* MoW2ZrSi4 (space group C2/m): WC computed bandgap energy 0.0 eV
* Y3P2Bi (space group P-3m1), at 1 GPa: WC density of electronic states g(E) within roughly 0.4 eV on either side of the Fermi level 0.254 states/eV per atom